Calculated properties

Crystal	Space group	System	Functional	Result
ordered InP<sub>0.25</sub>As<sub>0.75</sub>	Cmm2, no. 35	Sn<sub>As</sub> defect (site 2 of 3), 16.7% Sn	r2SCAN+D3(BJ)	theoretical electronic gap between occupied and empty levels 0.000 eV
Ge<sub>2</sub>Si<sub>5</sub>C	I-4, no. 82	Mg<sub>Si</sub> defect (next to 4 Si), 1 in 20	PBE0	theoretical electronic gap between occupied and empty levels 0.000 eV
ordered HfSnS<sub>1.5</sub>Se<sub>2.5</sub>	Pm, no. 6	-	DFT-HSE06	theoretical electronic gap between occupied and empty levels 0.046 eV
Al7AsSb6	R3m	Zn substituting for Al (site 1 of 7), 14.3% Zn	DFT-r2SCAN	theoretical electronic gap between occupied and empty levels 0.000 eV; theoretical largest energy gap near the Fermi level 0.202 eV
ordered Hf<sub>0.25</sub>Ti<sub>0.5</sub>Zr<sub>0.25</sub>S<sub>2</sub>	P2/m, no. 10	-	DFT-PBE	theoretical electronic gap between occupied and empty levels 0.081 eV
ZrSnSe4	-	Sb substituting for Sn in a sheet, 1 in 6	DFT-PBEsol	theoretical electronic gap between occupied and empty levels 0.000 eV; theoretical largest energy gap near the Fermi level 0.254 eV
zinc-blende InAs	F-43m, no. 216	-	HSE06+D4	theoretical electronic gap between occupied and empty levels 0.137 eV
ordered Mg<sub>0.5</sub>Hg<sub>0.5</sub>Se<sub>0.5</sub>Te<sub>0.5</sub>	R3m, no. 160	-	DFT-PBEsol	theoretical electronic gap between occupied and empty levels 0.000 eV
InOBr	Pmmn, no. 59	S<sub>Br</sub> defect, 25% S	PBE0@PBE	theoretical electronic gap between occupied and empty levels 2.168 eV; total spin magnetic moment of the cell 1 μ_B; largest atomic spin magnetic moment 0.449 μ_B
ordered In<sub>0.5</sub>Ga<sub>0.5</sub>Se	R3m, no. 160	Hg<sub>Ga</sub> defect, 1 in 7	PBE+D4	theoretical electronic gap between occupied and empty levels 0.000 eV
2H-MoS2	P63/mmc	In substituting for Mo, 1 in 8	PBE0	theoretical electronic gap between occupied and empty levels 0.657 eV; total spin magnetic moment of the cell 1 μ_B; largest atomic spin magnetic moment 0.174 μ_B
Cd<sub>3</sub>Se<sub>2</sub>Te	P6<sub>3</sub>mc, no. 186	-	DFT (LDA)	theoretical electronic gap between occupied and empty levels 0.000 eV
Sn3S4Se2	-	P substituting for S (site 2 of 4) in a sheet, 1 in 12	DFT-HSE06	theoretical electronic gap between occupied and empty levels 0.435 eV; largest atomic spin magnetic moment 0.206 μ_B
SnPtS<sub>2</sub>Se<sub>2</sub>	P3m1, no. 156	Bi<sub>Se</sub> defect (site 1 of 4), 1 in 12	PBE+D3(BJ)	theoretical electronic gap between occupied and empty levels 0.000 eV
ordered W<sub>0.5</sub>Mo<sub>0.5</sub>Te<sub>2</sub>	P-6m2, no. 187	neutral Te<sub>Mo</sub> defect, 24-atom cell	DFT-r2SCAN	theoretical electronic gap between occupied and empty levels 0.000 eV
SnSSe	P3m1, no. 156	P<sub>S</sub> defect (site 2 of 3), 1 in 12	HSE06+D3(BJ)	theoretical electronic gap between occupied and empty levels 0.018 eV